{"formula": "titanium tungsten platinum silicide (TiWPt2Si4)", "sg": "P4/mmm", "case": "titanium-site vanadium, 1-in-4 replacement", "xc": "r2SCAN", "cell parameter a [Å]": 4.140, "lattice parameter c [Å]": 6.492, "mean dopant–neighbour distance over the 14 closest atoms [Å]": 2.788, "atomic volume change ΔΩ/Ω0 [%]": -0.517}
{"formula": "Cs2NaAuF6", "sg": "I4/mmm", "case": "O substituting for F (6-fold site), 1 in 18", "xc": "OFR2", "total spin magnetic moment of the cell [μB]": 1, "largest local magnetic moment (spin contribution) [μB]": 0.638}
{"formula": "Ag-Sn compound Ag3Sn", "sg": "Pm-3m", "case": "silver-site lithium, 1-in-24 replacement", "xc": "r2SCAN", "cell parameter a [Å]": 4.220, "mean dopant–neighbour distance over the 12 closest atoms [Å]": 2.970, "atomic volume change ΔΩ/Ω0 [%]": -0.446}
{"formula": "HfZrRuCo", "sg": "F-43m", "case": "(110) surface, 6.7 Å film", "xc": "LDA", "mean density of states in a window of roughly ±0.2 eV centred on EF [states/eV per atom]": 0.764, "largest local magnetic moment (spin contribution) [μB]": 0.002}